{"formula": "diamond cubic Si", "sg": "Fd-3m", "case": "S on Si's site next to interstitial Cl, charge 0, spin 1/2, about Cs symmetry, nucleus: Si with 4 Si at 2.35 to 2.36 Å, 3.4 Å from the atom with the most spin", "xc": "r2SCAN on HSE06 geometries", "remark": "the isotropic part lacks core polarization", "isotropic hyperfine interaction with the ²⁹Si nucleus [MHz]": -31.4, "anisotropic part b of the silicon-29 hyperfine interaction (where A∥ = a + 2b) [MHz]": 1.66}
{"formula": "α-quartz SiO2", "sg": "P3221", "case": "As on Si's site next to F on O's site, charge -1, spin 1/2, about C1 symmetry, nucleus: Si with 4 O at 1.60 to 1.63 Å, 3.0 Å from the atom with the most spin", "xc": "r2SCAN on HSE06 geometries", "remark": "this charge is never the stable one; the isotropic part lacks core polarization", "isotropic hyperfine interaction with the ²⁹Si nucleus [MHz]": -11.1, "anisotropic part b of the silicon-29 hyperfine interaction (where A∥ = a + 2b) [MHz]": -1.04}
{"formula": "beta-silicon nitride", "case": "vacancy-H pair (V_N–H_i), charge +1, spin 1/2, on the N site with 3 Si at a mean 1.73 Å, about Cs symmetry, nucleus: Si with 1 H at 1.54 Å and 3 N at 1.70 to 1.71 Å, 3.38 Å from the atom with the most spin", "xc": "PBEsol on HSE06 geometries", "remark": "this charge is never the stable one; the isotropic part lacks core polarization", "isotropic hyperfine interaction with the ²⁹Si nucleus [MHz]": -247, "anisotropic part b of the silicon-29 hyperfine interaction (where A∥ = a + 2b) [MHz]": -21.8}
{"formula": "4H-silicon carbide", "case": "Al-vacancy pair (Al_Si–V_C), 4H polytype, charge 0, spin 1/2, on the hexagonal site of C and the quasi-cubic site of Si, about Cs symmetry, nucleus: Si with 4 C at 1.88 to 1.89 Å, 6.27 Å from the atom with the most spin, mean of 2 alike", "xc": "r2SCAN on HSE06 geometries", "remark": "the isotropic part lacks core polarization", "isotropic hyperfine interaction with the ²⁹Si nucleus [MHz]": -16.8, "anisotropic part b of the silicon-29 hyperfine interaction (where A∥ = a + 2b) [MHz]": -1.24}